Simulation summary

Within RPBE, Ni substituting for Al at the Σ3 (112)[1-10] symmetric tilt grain boundary in CsCl-type RuAl (1.15 solute atoms per nm²) (remark: not checked against measurements; a lower, rearranged form isn't counted) is found to have a segregation energy from the same sort of site in bulk RuAl (negative if bound) (most stable site) of -0.25 eV.